First-principles data

DFT (PBEsol) gives InSc3N4 in R3m (+3.6% biaxial strain in the (0001) plane) (remark: doubtful) a direction-averaged hole mass m_h (harmonic mean) of 0.673 mₑ.
rVV10 gives C6H8As2 in P21/c (at 2 GPa) a direction-averaged hole mass m_h (harmonic mean) of 0.386 mₑ.
DFT (LDA) gives Li7NbO6 in R3 a direction-averaged hole mass m_h (harmonic mean) of 1.159 mₑ.
TASK gives monoclinic SnHfBr6 (tin hafnium bromide) in C2/m (remark: doubtful) a direction-averaged hole mass m_h (harmonic mean) of 0.487 mₑ.